Computed values

| Compound | Symmetry | System | Functional | Remark | Result |
|---|---|---|---|---|---|
| clean C54-type TiSi2(001) in comparison with amorphous SiO2 at a surface OH concentration of 4.1 per nm² | - | initial uptake of HfCl4 after the inhibitor butanal (100 Pa; a layer with a one-molecule gap in each cell wherever it stays), partial pressure of the precursor: 10 Pa | transition-state theory on rev-vdW-DF2//r2SCAN+rVV10 (no better than guessing on published processes) | this method missed its lab check on sticking probabilities; first steps on ideal surfaces, not a film's selectivity; one patch of a glass that a learned potential made; the slab has a lower form; this approach missed its lab check on selectivity; uptake on TiSi2(001) is rough | log₁₀ of the uptake-rate ratio of TiSi2(001) to SiO2 at 150 °C 0.1; log₁₀ of the uptake-rate ratio of TiSi2(001) to SiO2 at 250 °C 0.3 |
| vapor-phase Si(NH2)3 splitting into neutral Si(NH2)2 and NH2 fragments | - | - | PBE0-D3(BJ)//ωB97X-D3(BJ) | not checked against measurements | bond dissociation energy at 0 K 2.48 eV |
| 4H-SiC | P63mc | interstitial Mo, net spin 1 μB at charge +1 and 0 μB at charge 0 | hybrid DFT (HSE06) | from an extrapolated curve; such barriers missed their lab check, and real ones can be far lower | classical hole-capture energy barrier from the crossing of the configuration-coordinate curves, initial charge 0 1.47 eV |
| vacancy-compensated La-doped Pca2₁ Hf0.5Zr0.5O2, La on 6.25% of cation sites and vacancies on 1.56% of O sites | - | (001) film with ε_xx = ε_yy = 0% in the film plane, one Hf15Zr15La2O63 SQS supercell, homogeneous reversal via space group Pbcm, O atoms traversing the cation planes | r2SCAN+rVV10 | not checked against measurements | polarization switching barrier 139.2 meV per formula unit; reaction energy of polarization switching, E_final − E_initial, without dopant rearrangement 5.5 meV per formula unit; P_s = ΔP/2 along the c axis 65.6 μC cm⁻² |
| 5-atom Mo cluster on TiN(111) capped by 1 ML F occupying the N sites of the following layer | - | - | r2SCAN+rVV10 | an idealized termination; this method missed its lab check; reactions weren't searched for, so a lower one may exist | energy of the configuration with broken surface bonds relative to the lowest-energy intact one -3.34 eV |
| reaction Al(C2H5)2(EtCp)* → Al(C2H5)(EtCp)* + C2H5* on Al/Co-terminated CoAl(110) | - | - | harmonic transition-state theory on optB88-vdW//rev-vdW-DF2 | the same calculation in rev-vdW-DF2 missed its lab check on barriers | base-10 logarithm of the forward reaction rate constant in s⁻¹ at 200 °C 12.2; base-10 logarithm of the forward reaction rate constant in s⁻¹ at 300 °C 12.3; base-10 logarithm of the forward reaction rate constant in s⁻¹ at 400 °C 12.3; log10 of the reaction probability per gas-surface collision at 300 °C 0.0 |
| PhSH adsorbed on amorphous Si2N2O with 1.7 NH2, 3.4 OH and 3.4 NH per nm² | - | molecular adsorbate, areal density 0.85 nm⁻² | rev-vdW-DF2//r2SCAN+rVV10 | not checked against measurements; one small patch, and a learned potential made the glass; the surface is metastable, as it has a lower form | E_slab+ads − E_slab − E_ads,free -0.67 eV |
| wurtzite OZn | P63mc | La substituting for Zn (La_Zn), net charge +1 e | PBEsol (partly with r2SCAN force constants) + T-matrix | not checked against measurements; the defect's scattering is probably a little low; a weak resonance can come from the cell's size | resonant frequency of phonon–defect scattering 1.5 THz |
| gas-phase reaction Zn(C2H5)Br → ZnBr + C2H5 | - | - | r2SCAN+rVV10//PBE0-D3(BJ) | not checked against measurements | enthalpy change for the reaction at 298 K 263.1 kJ/mol |
| neutral aqueous hydrolysis of Ge(OH)2F–OGe(OH)3 (a cluster mimicking GeO2) at the Ge–O bond | - | microsolvated by 3 additional waters, in pure water, associative channel | PBE0-D3(BJ)/SMD//B3LYP-D4 | this method missed its lab check | ΔG‡(25 °C, largest rise from reactants or any earlier minimum) 21.6 kJ/mol; log10 k (Eyring, per bond, k in s⁻¹, 25 °C, pure water) 9.0 |
| clean (0001) facet of Ru | - | reaction Ru(tmm)(CO)3 → C7H5O3Ru* + H* (by C-H scission; Ru(tmm)(CO)3 = tricarbonyl(trimethylenemethane)ruthenium) at a full inhibitor layer of 3-hexyne (bound by hexyne → C6H9* + ½ H2; 3.2 per nm²), 10 Pa gas pressure, 1.57 nm² cell | transition-state theory on optB88-vdW//r2SCAN+rVV10 | not checked against measurements; assumes that the H is carried off; the inhibitors move aside, over an unknown barrier; with estimated vibrations | log10 of the net turnover frequency in s⁻¹ at 150 °C, neglecting competing reactions -19.6; log10 of the net turnover frequency in s⁻¹ at 250 °C, neglecting competing reactions -16.1; log10 of the net turnover frequency in s⁻¹ at 350 °C, neglecting competing reactions -13.7 |
| amorphous 1:1:4 indium-gallium-zinc oxide | - | In atom (with a share of the trapped electrons; neighbours O at 2.08, 2.15, 2.24, 2.41 and 2.48 Å; nearest metal Ga at 2.58 Å; 1.77 Å from the defect) at an O vacancy holding one H (charge -1; as H on metal; the missing O was bonded to 1 In and 3 Zn; nearest metals Ga at 1.5 Å, In at 1.8 Å, Zn at 2.5 Å, Zn at 2.6 Å and Zn at 3.3 Å) | DFT (r2SCAN) | such values missed their lab check, which had only other elements; a learned potential made the glass; metals trap two of the electrons, and in HSE06 such forms are almost never as stable as charge +1 | ¹¹⁵In NQCC (C_Q) 335 MHz; quadrupolar asymmetry parameter η_Q 0.84 |
| amorphous Si3N4 with 4.3 NH2 and 4.3 NH per nm² | - | reaction N-H* + HfCl4 → N-HfCl3* + HCl at a full inhibitor layer of CF3COOH (bound by CF3COOH + NH2* → C2O2F3* + NH3; 3.4 per nm²), less one molecule per cell,, 1.16 nm² cell, gas at 10 Pa | transition-state theory on ωB97M-V//r2SCAN+rVV10 | not checked against measurements; its edge-sharing tetrahedra may be unusually reactive; one patch of a glass that a learned potential made; the slab has a lower form; with estimated vibrations | Arrhenius activation energy referenced to the adsorbed state at 250 °C 1.00 eV; log10 of the rate constant from the adsorbed state in s⁻¹ at 250 °C 3.5; decadic logarithm of the reverse reaction rate constant, k in s⁻¹, at 250 °C 9.8; Arrhenius desorption energy E_des of the gaseous product, T = 250 °C 0.34 eV; 250 °C desorption rate constant of the gaseous product, as log10(k/s⁻¹) 12.5; log10 of the fraction of impinging molecules that react at 250 °C -3.2 |
| gaseous SiH3Br | - | name: bromosilane | binary-encounter-Bethe (BEB) theory on Hartree-Fock orbitals with an ωB97M-V threshold | not checked against measurements | electron-impact total ionization cross section (TICS) at 100 eV 7.79 Å²; electron-impact total ionization cross section (TICS) at 200 eV 5.76 Å²; electron-impact total ionization cross section (TICS) at 500 eV 3.20 Å²; electron-impact total ionization cross section (TICS) at 1000 eV 1.89 Å² |
| the CsCl-type RhAl(110) / 14.3 O atoms per nm² / CsCl-type RhAl(110) junction | - | listed from the bottom up, close-packed rows parallel | r2SCAN + Landauer transport | this method missed its lab check on sharp joins of pure metals; an idealized interface | resistance-area product 7.94 fΩ m²; average reflection probability R 76.7 %; areal Landauer conductance 0.09653 ×10¹⁵ S/m² |
| aqueous conversion of [SbF2(OH)(H2O)2] (distorted square pyramidal, singlet) to [SbF2(OH)(H2O)] (seesaw, singlet) | - | balanced with H2O(l) | PBE0-D3(BJ)/SMD//B3LYP-D4 with no outer waters | not checked against measurements | standard-state Gibbs free energy change (25 °C) -10.5 kJ/mol |